Computed values

Formula & System & Theory & Remark & Electron energy at the peak of the ionization cross section [eV] \\
\hline
gaseous GeCl3(dmp) & name: trichloro(3-dimethylaminopropyl)germane & binary-encounter-Bethe (BEB) theory on G0W0 levels//ωB97X-D3(BJ) & not checked against measurements & 70 \\